Calculated properties

formula, system, method, remark, result
vacuum-separated Hf0.5Zr0.5O2 (100) slab containing 7 cation planes and constructed from the tetragonal structure (space group P42/nmc), "indexed on a 3.6 × 3.6 × 5.2 Å cell, Hf and Zr in alternate planes, bare", HSE06 on r²SCAN+rVV10 geometries, this method missed its lab check; it may have no barrier to the lower form; only metastable; the k-mesh can miss a band edge, ionization energy from the bulk VBM averaged over both surfaces 7.80 eV
isolated slab with 6 metal-atom layers built from bulk ferroelectric Pca21 ZrO2 in the (100) orientation, "polar axis c, 1×2 cell, bare, doped with 1 Ce for Zr per 51 Å² cell, dopants in the middle layers", one-shot HSE06 on r²SCAN+rVV10 orbitals and geometries, not checked against measurements; the doped film is only metastable; the k-mesh can miss a band edge, ionization energy (IE) on the side with the higher vacuum energy 8.34 eV; ionisation potential referenced to the lower of the two faces' vacuum levels 8.28 eV; χ (face with higher E_vac) 3.63 eV; EA (lower-vacuum-level face) 3.57 eV; calculated band gap (counting any surface states) 4.72 eV
free-standing (001) slab of monoclinic (P21/c) ZrO2 with 6 cation layers, "2×1 cell, bare, doped with 2 N for O and 1 O vacancy per 54 Å² cell, dopants in the second cation layer", one-shot HSE06 on r²SCAN+rVV10 orbitals and geometries, not checked against measurements; includes a move of the O vacancy to the surface; the k-mesh can miss a band edge, ionisation energy at the face closer to the dopants 7.07 eV; ionization energy at the surface far from the dopants 8.32 eV; electron affinity of the surface near the dopants 2.34 eV; χ (surface far from the dopants) 3.59 eV; calculated band gap (counting any surface states) 4.73 eV
a free-standing (001) film of 6 cation layers cut from monoclinic (P21/c) Hf0.5Zr0.5O2, "Hf and Zr in alternate planes, 2×1 cell, bare, doped with 2 Y for Hf and 1 O vacancy per 53 Å² cell, dopants in the outermost cation layer at the face with the lower vacuum level before doping", r²SCAN+rVV10, not checked against measurements; the k-mesh can miss a band edge, "IP (face with the higher vacuum level prior to doping) 7.83 eV; ionization potential, face with the lower vacuum level before doping 6.66 eV; electron affinity at the face with the higher vacuum level before doping 3.76 eV; electron affinity at the face with the lower vacuum level before doping 2.59 eV; calculated band gap (counting any surface states) 4.07 eV"
"free-standing (101)-oriented anatase TiO2 film (I41/amd, 6 cation layers thick)", "2×1 cell, bare, doped with 1 Zn for Ti and 1 O vacancy per 39 Å² cell, dopants in the middle layers", one-shot HSE06 on r²SCAN+rVV10 orbitals and geometries, not checked against measurements; the k-mesh can miss a band edge, ionization energy (IE) on the side with the higher vacuum energy 8.43 eV; ionisation potential referenced to the lower of the two faces' vacuum levels 8.34 eV
a free-standing (100) film of 6 cation layers cut from polar orthorhombic (Pca21) Hf0.5Zr0.5O2, "polar axis c, Hf and Zr in alternate planes, 1×2 cell, bare, doped with 2 Sc for Hf and 1 O vacancy per 51 Å² cell, dopants in the middle layers", one-shot HSE06 on r²SCAN+rVV10 orbitals and geometries, not checked against measurements; the doped film is only metastable; the k-mesh can miss a band edge, "IP (face with the higher vacuum level prior to doping) 8.35 eV; ionization potential, face with the lower vacuum level before doping 8.40 eV; electron affinity at the face with the higher vacuum level before doping 3.05 eV; electron affinity at the face with the lower vacuum level before doping 3.11 eV; calculated band gap (counting any surface states) 5.29 eV"
(110)-cut slab of alpha-PbO2-type SnO2 (Pbcn) with 2 cationic layers and vacuum on both sides, "indexed on a 4.7 × 5.7 × 5.2 Å cell, bare", HSE06 on r²SCAN+rVV10 geometries, not checked against measurements; the k-mesh can miss a band edge, VBM depth below the mean vacuum level of the two faces 8.41 eV; EA (average of both surfaces) 5.37 eV; calculated band gap (counting any surface states) 3.05 eV
a free-standing (101) film of 4 cation layers cut from anatase (I41/amd) TiO2, "2×1 cell, with 1 × (3 O replaced by 2 N) on each face per 39 Å² cell", one-shot HSE06 on r²SCAN+rVV10 orbitals and geometries, this method missed its lab check; the k-mesh can miss a band edge, ionization energy from the bulk VBM averaged over both surfaces 7.48 eV
isolated slab with 6 metal-atom layers built from bulk ferroelectric Pca21 ZrO2 in the (001) orientation, "polar axis c, 1×2 cell, with 2 × (OH⁻ added on the positive face and H⁺ added on the negative face), doped with 1 La for Zr and 1 interstitial H per 53 Å² cell, dopants in the outermost cation layer at the polarization's positive face", one-shot HSE06 on r²SCAN+rVV10 orbitals and geometries, not checked against measurements; sensitive to the arrangement of H; the k-mesh can miss a band edge, ionisation energy of the positively polarised face 7.09 eV; E_vac − E_VBM at the negative polar surface 6.46 eV; electron affinity of the positive polar surface 1.93 eV; electron affinity E_vac − E_C on the side with negative bound polarization charge 1.30 eV; calculated band gap (counting any surface states) 5.16 eV